DFT results

compound & symmetry & method & K0 [GPa] \\
\hline
ordered MgSe0.125S0.125Te0.75 & Pm & PET-OMat-S (machine-learned potential) & 36 \\